According to r2SCAN molecular dynamics, one impact of a neutral 6.8 eV Xe atom on uncovered Pt(111) substrate (incidence angle 30° from the surface normal, impact parameters 1.18 and 1.58 Å to two top-layer Pt atoms, slab at 0 K) (remark: not checked against measurements; one trajectory, not a mean) has a kinetic energy of the reflected xenon atom of 2.59 eV, a percentage of initial kinetic energy retained by the reflected xenon of 38.1 %, a polar exit angle θf of scattered Xe, measured from the normal of 49 deg and a scattering angle θ of reflected xenon (from the direction of incidence) of 104 deg.